Crystal, Space group, Theory, Computed bandgap [eV]
Nb2Se5, C2/m, AK13, 0.00
YCuW2O8, P-1, HSE, 2.57